r²SCAN+U+rVV10 gives Cr3Ge2O7Cl3 (R3m) a gain of a spin spiral over the lowest collinear order of 2.2 meV per magnetic atom, a twist of the spin spiral of 418 ° per nm, a period of the spin spiral of 9 Å and an angle from collinear of the spiral's nearest spins that turn of 60 °.
r²SCAN+rVV10 gives VS (Pmmn, no. 59) a gain of a spin spiral over the lowest collinear order of 0.0 meV per magnetic atom, a twist of the spin spiral of 0 ° per nm, an angle from collinear of the spiral's nearest spins that turn of 0.00 ° and a share of a twist's cost that competing couplings take away of 25 %.